L10 PdAu (P4/mmm)
functional: r2SCAN
remark: doubtful
DOS within ~0.2 eV of E_F: 0.550 states/eV per atom

PtRh (R-3m), (11-20) surface, 9.5 Å thick
functional: RPBE
DOS within ~0.2 eV of E_F: 1.798 states/eV per atom

Rb2PdAgF6 (I4/mmm), (100) surface, 12.2 Å film
functional: PBEsol
DOS within ~0.2 eV of E_F: 0.332 states/eV per atom

W2TaN3 (P-6m2)
functional: PBE
DOS within ~0.2 eV of E_F: 0.430 states/eV per atom
shear modulus (VRH average): 174.9 GPa
Young's modulus (Voigt–Reuss–Hill average): 451.7 GPa
C11: 628.7 GPa
C12: 174.2 GPa
C13: 240.6 GPa

PtCoGeSi (Pmn21), (100) surface, 7.0 Å thick
functional: PW91
DOS within ~0.2 eV of E_F: 0.652 states/eV per atom

Au4Pd (C2/m), (001) surface, 12.0 Å thick
functional: PBEsol
DOS within ~0.2 eV of E_F: 0.377 states/eV per atom

WTaN2 (Pmn21), (100) surface, 9.2 Å thick
functional: WC
DOS within ~0.2 eV of E_F: 0.395 states/eV per atom

WTaCO (P3m1), (11-20) surface, 4.5 Å thick
functional: PBE
DOS within ~0.2 eV of E_F: 0.438 states/eV per atom

CoAl (cobalt monoaluminide) (P-6m2), (11-20) surface, 4.1 Å thick
functional: LDA
DOS within ~0.2 eV of E_F: 1.345 states/eV per atom
maximum spin magnetic moment on a single atom: 0.997 Bohr magnetons

Au (gold), (110) surface, 8.7 Å thick
functional: PBE
DOS within ~0.2 eV of E_F: 0.324 states/eV per atom

GaTi2 (P63/mmc), (10-10) surface, 3.9 Å thick
functional: PBEsol
DOS within ~0.2 eV of E_F: 2.088 states/eV per atom

Co2MoB4, slab model of the (001) surface, ca. 12 Å thick, outermost cobalt exchanged for nickel
functional: LDA
DOS within ~0.2 eV of E_F: 0.265 states/eV per atom

Al3ZnC3 (R3m), (11-20) surface, 8.4 Å thick
functional: vdW-DF
DOS within ~0.2 eV of E_F: 0.386 states/eV per atom

rock-salt zirconium(III) nitride (Fm-3m), (110) surface, 9.6 Å thick
functional: LDA
DOS within ~0.2 eV of E_F: 0.349 states/eV per atom

Ru2IrAg (Pmmm)
functional: PBE
DOS within ~0.2 eV of E_F: 1.176 states/eV per atom
average Fermi velocity: 3.265 10⁵ m/s
shear modulus (VRH average): 114.3 GPa
Young's modulus (Voigt–Reuss–Hill average): 289.0 GPa
ν_H: 0.265
v_L (polycrystal): 5.055 km/s

TiSSe (P3m1), 2D sheet, 4 layers thick
functional: LDA
DOS within ~0.2 eV of E_F: 0.258 states/eV per atom

T′-lanthanum copper oxide (I4/mmm)
functional: r2SCAN
remark: doubtful
DOS within ~0.2 eV of E_F: 0.104 states/eV per atom

MgAg2 (C2/m), (110) surface, 8.9 Å film
functional: LDA
remark: doubtful
DOS within ~0.2 eV of E_F: 0.323 states/eV per atom

Si6C3SnGe2 (Cm), (010) surface, 16.2 Å thick
functional: r²SCAN+SOC
DOS within ~0.2 eV of E_F: 0.175 states/eV per atom

Co2Si-type dinickel germanide, (100) surface, 7.7 Å thick
functional: PBE
DOS within ~0.2 eV of E_F: 0.715 states/eV per atom

ZrC (zirconium(IV) carbide), slab model of the (001) surface, ca. 9 Å thick, outermost zirconium exchanged for hafnium
functional: PBEsol
DOS within ~0.2 eV of E_F: 0.169 states/eV per atom

PdIr (R-3m), (11-20) surface, 5.4 Å thick
functional: PBEsol
DOS within ~0.2 eV of E_F: 1.615 states/eV per atom

Ti2CN (R-3m), (11-20) surface, 7.6 Å thick
functional: vdW-DF
DOS within ~0.2 eV of E_F: 0.348 states/eV per atom

NiGe (nickel monogermanide), slab model of the (001) surface, ca. 9 Å thick, outermost germanium exchanged for silicon
functional: rev-vdW-DF2
remark: doubtful
DOS within ~0.2 eV of E_F: 0.514 states/eV per atom